NF3 adsorbate on a clean GaAs(110) substrate, coverage 0.74 per nm², intact
functional: r²SCAN+rVV10
remark: at best metastable, as a reacted form is lower in r2SCAN+rVV10
shortest non-bonded adsorbate N to surface Ga distance: 2.74 Å
largest change in F-N bond length on adsorption: -0.010 Å